Calculated properties

When the surface reaction SiI2N(CH3)2_ads → N(CH3)2_ads + SiI2_ads on C54 TiSi2(111), Si termination is calculated with r²SCAN+rVV10//rev-vdW-DF2 (remark: not checked against measurements), the reaction energy relative to isolated adsorbed species, without coadsorbate interactions is 0.21 eV.
When the reaction Si(nPr)(OMe)3 → Si(nPr)(OMe)2* + OMe* (Si(nPr)(OMe)3 = trimethoxy(propyl)silane) on amorphous MoO3 with 4.1 OH/nm² (model of the native oxide on Mo) (lateral cell area: 1.46 nm²) is calculated with ωB97M-V//r²SCAN+rVV10 (remark: not checked against measurements; one patch of a glass that a learned potential made), the reaction energy to the adsorbed products, relative to the separated reactants is -1.25 eV.
When the reaction Si-N + H2O → Si-OH + H-N of one molecule with one Si-N bond in Si-rich a-SiN:H with 13 at.% H (Si52N56H16 model) (3 typical bonds, averaged) is calculated with PBE0-D3(BJ) on r²SCAN+rVV10 geometries (remark: the same calculation in r2SCAN+rVV10 missed its lab check on reaction energies; the glass is a bond-switching model; many such bonds gave no path; at some sites the attacked bond doesn't fully break), the ΔE_rxn (vs. free molecule + empty glass, negative = favourable) is 0.54 eV.
When the reaction chd* → cyclo[CH2CHCHCHCHCH]* + H* on N/Ti-terminated TiN(100) (chd: 1,3-cyclohexadiene) is calculated with optB88-vdW//rev-vdW-DF2 (remark: not checked against measurements), the reaction energy relative to isolated adsorbed species, without coadsorbate interactions is 0.15 eV.
We ran r²SCAN+rVV10 on the reaction N-H* + Mo(NtBu)2(NMe2)2 → N-Mo(NtBu)2(NMe2)* + HNMe2 (Mo(NtBu)2(NMe2)2 = bis(tert-butylimido)bis(dimethylamido)molybdenum) at a full inhibitor layer of acetic acid (bound by AcOH + NH2* → C2H3O2* + NH3; 4.3 per nm²) on a-Si3N4 with 4.3 NH2/nm² and 4.3 NH/nm² (lateral cell area: 1.16 nm²) (remark: not checked against measurements; its edge-sharing tetrahedra may be unusually reactive; one patch of a glass that a learned potential made; the slab has a lower form) and found that its reaction energy to the adsorbed products, relative to the separated reactants is 0.91 eV and its overall energy change of reaction from isolated reactants to isolated products is 0.27 eV.
When the etch step (*Cl)2(*N)AlCl → the surface without it + AlCl3(g) (AlCl3 leaving; once the site has reacted with 3 Cl2) on clean (10-10) surface of AlN (lateral cell area of 0.93 nm²) is calculated with HSE06-D3(BJ)//r²SCAN+rVV10 (remark: not checked against measurements), the E_rxn to the isolated products is 2.76 eV.
We ran r²SCAN+rVV10 on the etch step (*Si)2(*SiH)CH + F2(g) → (*Si)2CHF + *SiHF (F2 breaking the C-Si dimer bond; C in place of the reacting Si atom) on Si(100)-(2×1):H with one H per dimer atom (periodic slab with a lateral area of 1.18 nm²) (remark: not checked against measurements) and found that its ΔE_rxn (separated reactants → product, best site found) is -6.45 eV.
We ran rev-vdW-DF2 on the reaction SiIOH* → SiOH* + I* on Si-terminated Mo3Si(110) (remark: not checked against measurements) and found that its reaction energy relative to isolated adsorbed species, without coadsorbate interactions is -0.10 eV.
We ran RPBE//rev-vdW-DF2 on the decomposition of adsorbed Al(N(CH3)2)(acac) to adsorbed Al(acac) and N(CH3)2 fragments on Al3Sc(111) with Al/Sc termination (acac: acetylacetonate) (remark: this method puts whole depositions too far uphill) and found that its reaction energy relative to isolated adsorbed species, without coadsorbate interactions is 0.26 eV.
We ran optB88-vdW//rev-vdW-DF2 on the reaction MoCp(NH)* + H* → Mo(NH)* + CpH* on Mo/N-terminated β-Mo2N(001) (remark: this method puts whole depositions too far uphill; the program warned about an electronic state) and found that its reaction energy relative to isolated adsorbed species, without coadsorbate interactions is 1.17 eV.
We ran r²SCAN+rVV10 on the reaction C5H13O2Si* + H2O → C5H14O2Si + OH* at a full inhibitor layer of trimethoxy(propyl)silane (bound by Si(nPr)(OMe)3 → SiC5H13O2* + CH2O* + ½ H2; 2.0 per nm²) on bare Mo(110) (1.54 nm² cell) (remark: this method missed its lab check on layers' densities and losses; other bonds change too) and found that its reaction energy to the adsorbed products, relative to the separated reactants is -0.89 eV, its overall energy change of reaction from isolated reactants to isolated products is 0.65 eV and its desorption energy of the gaseous by-product is 1.54 eV.
We ran r²SCAN+rVV10 on the reaction Si-CH3 + NH3 → Si-NH2 + CH4 of one molecule with one Si-CH3 bond in amorphous organosilicate dielectric (SiCOH) averaging 0.67 methyl groups per silicon atom (simulated as Si27C18O45H54) (at one 1.83 Å Si–C linkage selected for a low-energy final state, target Si bonded to 3 O and 1 C, leaving C to 3 H and 1 Si, with Si–C–X angles of 110°, 111° and 113°) (remark: this method missed its lab check on reaction energies; the glass is a bond-switching model) and found that its reaction energy (relative to the gas-phase molecule and pristine glass, by-product in the gas phase, negative if exothermic) is -0.81 eV.
We ran r²SCAN+rVV10//rev-vdW-DF2 on the reaction CH3NC(CH3)NCH2* + O* → CH3NC(CH3)NCH* + OH* on Ir(111) (remark: not checked against measurements) and found that its reaction energy relative to isolated adsorbed species, without coadsorbate interactions is 0.34 eV.
We ran r²SCAN+rVV10//rev-vdW-DF2 on the surface dissociation step AlHF* + * → AlF* + H* on Al/Ni-terminated NiAl(110) (remark: this method puts whole depositions too far uphill) and found that its reaction energy relative to isolated adsorbed species, without coadsorbate interactions is -0.21 eV.
When the reaction Al-O + H2O → Al-OH + H-O of one molecule with one Al-O bond in amorphous HfAl2O5 (at one 1.71 Å bond picked for a low transition state, with the attacked Al bonded to 4 O, and the leaving O to 2 Al and 1 Hf at angles of 123° and 128° to the bond) is calculated with rev-vdW-DF2 on r²SCAN+rVV10 geometries (remark: the same calculation in r2SCAN+rVV10 missed its lab check on reaction energies; a learned potential made the glass; other bonds change too; the search is unsure in glasses with a metal; the attacked bond doesn't fully break), the ΔE_rxn (vs. free molecule + empty glass, negative = favourable) is 0.17 eV.
When the reaction Cl* + H* → HCl(g) (recombinative desorption) at the two atoms of one dimer (Ge-Cl and Ge-H) on otherwise H-covered Si(001)-2×1, with its top two layers of Ge (2.36 nm² slab cell) is calculated with rev-vdW-DF2//r²SCAN+rVV10 (remark: not checked against measurements), the reaction energy ΔEr to the isolated products is 1.73 eV, the reaction energy ΔE before by-product desorption, products adsorbed is 1.47 eV and the desorption energy of the gaseous product is 0.26 eV.
We ran rev-vdW-DF2 on the reaction SiClF* → SiCl* + F* on Si-terminated IrSi(011) (axes b < a < c) (remark: not checked against measurements) and found that its reaction energy relative to isolated adsorbed species, without coadsorbate interactions is 0.06 eV.
We ran HSE06-D3(BJ)//r²SCAN+rVV10 on the reaction AlMe2(OiPr) → AlMe(OiPr)* + Me* (AlMe2(OiPr) = isopropoxodimethylaluminium) on Cu2O(100) with a bridging OH density of 5.6 nm⁻², as a model of the native oxide on Cu (lateral cell area: 1.43 nm²) (remark: not checked against measurements) and found that its reaction energy with the products still adsorbed and the surface annealed, referenced to the separated reactants is -1.46 eV.
When the reaction RhCl(PF3)2* + H* → Rh(PF3)2* + HCl* on Si-terminated MnP-type RhSi(011) (axes b < a < c) is calculated with r²SCAN+rVV10//rev-vdW-DF2 (remark: this method puts whole depositions too far uphill), the reaction energy relative to isolated adsorbed species, without coadsorbate interactions is 0.88 eV.
We ran HSE06-D3(BJ)//r²SCAN+rVV10 on the reaction N (adatom) + As (top layer) → N (top layer) + As (adatom) (an adatom's exchange into the top layer) on clean AlAs(110) (1.36 nm² cell) (remark: not checked against measurements) and found that its reaction energy is -1.07 eV and its reaction energy to the product at the most stable site found is -1.34 eV.
When CH2NH* → CH2* + NH* on Al-terminated γ-TiAl(110) is calculated with rev-vdW-DF2 (remark: not checked against measurements), the reaction energy relative to isolated adsorbed species, without coadsorbate interactions is -1.36 eV.
We ran rev-vdW-DF2//r²SCAN+rVV10 on the reaction O-H* + CoCp2 → O-Co(C5H5)* + CpH (CoCp2 = bis(cyclopentadienyl)cobalt) at a full inhibitor layer of bis(dimethylamino)dimethylsilane (bound by SiMe2(NMe2)2 + H* → SiC4H12N* + C2H7N; 0.7 per nm²) on methylated amorphous SiO2 with 2.8 × 10¹⁴ Si-CH3/cm² and 1.4 × 10¹⁴ OH/cm² (SiOCH model) (lateral cell area: 1.45 nm²) (remark: not checked against measurements; one patch of a glass that a learned potential made; the slab may have a lower form) and found that its reaction energy to the adsorbed products, relative to the separated reactants is 0.31 eV and its overall energy change of reaction from isolated reactants to isolated products is 1.57 eV.
We ran r²SCAN+rVV10 on the reaction Cl* + H* → HCl(g) (recombinative desorption) at the two atoms of one dimer (Si-Cl and Si-H) on otherwise H-covered Si(001)-2×1, with one Ga atom in the nearest like top site that isn't bonded to the site (no H on Ga, 2.36 nm² cell) (remark: not checked against measurements) and found that its reaction energy ΔEr to the isolated products is 3.03 eV, its reaction energy ΔE before by-product desorption, products adsorbed is 2.79 eV and its desorption energy of the gaseous product is 0.24 eV.
We ran RPBE//r²SCAN+rVV10 on the reaction O-H* + AlCl3 → O-AlCl2* + HCl (first ligand exchange) on hydroxylated monoclinic HfO2(-111), with 2.3 terminal OH and 2.3 bridging OH per nm² (periodic cell with a 1.31 nm² cross section) (remark: not checked against measurements) and found that its E(separated products) − E(separated reactants) at the best site found is -1.29 eV.